Calculated properties

Sc-substituted AlN in the rocksalt structure (Sc cation-site fraction 12.5%), stress-free, one quasi-random Al42Sc6N48 cell
functional: HSE06 on r2SCAN+rVV10 geometries
remark: not checked against measurements
ΔE$_v$ relative to wurtzite (anion alignment): 1.04 eV
lowest unoccupied level relative to that of the wurtzite phase, aligned at the anions: -0.44 eV